According to optB88-vdW//r2SCAN+rVV10, the reaction butanal → C4H7O* + H* (by C-H scission) on TiN(111) surface with a full O monolayer at bulk-continuation N sites, one in three O present as O-H (surface cell area 0.93 nm²) (remark: not checked against measurements) has a reaction energy (from the separated reactants to the adsorbed products) of 1.90 eV.

According to RPBE//rev-vdW-DF2, Mo(NH₂)Cl₃*-to-Mo(HCl)(NH)Cl₂* conversion on Mo/N-terminated beta-Mo₂N(001) (remark: this method puts whole depositions too far uphill) has a reaction energy (each species adsorbed separately) of 2.22 eV.